Computed values

When tetragonal Cu5Ga2Al (No. 139) is calculated with r2SCAN, the hyperbolic window width is 0.00 eV and the mean imaginary dielectric constant ε₂ due to interband transitions at wavelengths of 800 to 2500 nm is 21.